Computed values

* epsilon-FeSi-type NiSi: DFT (LDA) DOS near EF (about ±0.2 eV) 0.336 states/eV per atom
* yttrium manganese boride (YMn2B2) [I4/mmm], (100) surface plane, 6.9 Å film: mBEEF DOS near EF (about ±0.2 eV) 0.654 states/eV per atom, spin polarization P close to the Fermi level -36.45 %, maximum atom-resolved spin moment 3.424 μB
* Tc2P3, (100) film, about 10 Å thick, with As for the outermost P: DFT (LDA) DOS near EF (about ±0.2 eV) 0.618 states/eV per atom
* (100)-oriented intermetallic CaLa2Pd2 surface [P4/mbm], 11.9 Å film: HISS DOS near EF (about ±0.2 eV) 0.798 states/eV per atom
* HfTi3C2As2 [P3m1]: r²SCAN+SOC DOS near EF (about ±0.2 eV) 0.628 states/eV per atom
* zirconium gallium selenide (ZrGaSe) [P4/nmm], (100) surface plane, 7.3 Å film: HISS (remark: doubtful) DOS near EF (about ±0.2 eV) 0.350 states/eV per atom
* CsCl-type LuCd [Pm-3m]: rev-vdW-DF2 DOS near EF (about ±0.2 eV) 0.835 states/eV per atom, average band velocity magnitude at EF 4.471 10⁵ m/s
* molybdenum vanadium carbide (MoVC2) [P-3m1], (10-10) surface plane, 7.4 Å film: DFT (LDA) DOS near EF (about ±0.2 eV) 0.656 states/eV per atom